DFT results

Calculations on a zero-bias junction of FE Hf0.5Zr0.5O2(001) (Pca2_1) with Ta-terminated TaN(111) on both sides (8 cation planes thick, ordered alloy, rock-salt TaN strained to fit the film, abrupt single-domain model, polarization counted from cubic fluorite, with 1 O added for each outermost cation at its top interface, polarized toward the top interface) with r2SCAN+rVV10 (remark: the same calculation in HSE06 missed its lab check; an electrode reconstructed) yield an n-type SBH (polarization away from the interface) of 1.02 eV, a φ_Bn at the interface where P points from the film into the electrode of 0.70 eV, a p-type SBH (polarization away from the interface) of 3.60 eV and a Φ_p (P pointing toward the interface) of 3.93 eV.